Simulation summary

CoNiAl2 (P4/mmm); SevenNet-0 (machine-learned potential); formation energy: -0.65 eV/atom
RhAgCuIn (Pmmm); LAK (remark: doubtful: it includes the strain energy of another functional's geometry); formation energy: -0.07 eV/atom